Calculated properties

r²SCAN+rVV10 run on fluorinated (1̄11)-oriented slab of monoclinic ZrO₂ with 18.0 × 10¹⁴ fluorine atoms per cm², ligand transfer F* + TiCl4 → Cl* + TiFCl3, which hands Cl to a top Zr atom (originally bonded to 5 F and 3 O; already with 2 Cl in place of as many F), 1.33 nm² surface cell (remark: other bonds change too; the starting surface has a lower form; the surface is metastable, as it has a lower form) finished: zero-point correction to the adsorption energy before reaction = 0.03 eV